DFT results

With PBEsol, we obtain for Zn2MgS3 (Cc, no. 9) (shear strain of +1.8% between the [001] and [010] directions) a conduction-band effective mass of 0.19 m₀.

With PBE, we obtain for ordered Sc0.625In0.375N (Pmm2, no. 25) a conduction-band effective mass of 0.34 m₀.